Calculated properties

TaMoS3Se (P3m1), neutral Mo vacancy (next to 3 S and 3 Se), 36-atom cell, from the pure elements by r2SCAN+SOC (remark: doubtful: it includes the strain energy of another functional's geometry) -> formation enthalpy 5.82 eV
Ta₂AlC MAX phase by vdW-DF3-opt1 -> density of states N(E) averaged over approximately EF ± 0.4 eV 0.318 states/eV per atom
Ni5InSe (P4/mmm) by DFT-PBEsol -> density of states N(E) averaged over approximately EF ± 0.4 eV 0.601 states/eV per atom
tetragonal Sc₃Rh₂Ag(110) surface (P4/mmm), thickness t = 4.5 Å by DFT-r2SCAN -> work function φ 3.56 eV
monoclinic Zr₆SiGe₅ (C2) by PET-OMAD-S (machine-learned potential) -> transverse wave speed cT in a polycrystalline solid 3.187 km/s, Debye temperature from elastic wave velocities 401.2 K
orthorhombic SrPd₂Al (Pmmn) by DFT-r2SCAN -> cell length a 4.299 angstrom, b-axis length 6.922 angstrom, c 5.956 angstrom, density 6.135 g/cm^3, average nearest-neighbour interatomic distance 2.722 angstrom, shortest nearest-neighbor distance 2.547 angstrom
rhombohedral TiNb₃CN₃ (R3m) by DFT-PBEsol -> cell length a 3.083 angstrom, c 30.22 angstrom, density 7.620 g/cm^3, average nearest-neighbour interatomic distance 2.152 angstrom, shortest nearest-neighbor distance 2.087 angstrom
rhombohedral CoRhF₆(112̄0) surface (R3̄), thickness t = 7.4 Å by CHGNet 0.3.0 (machine-learned potential) -> surface energy γ 0.52 J/m²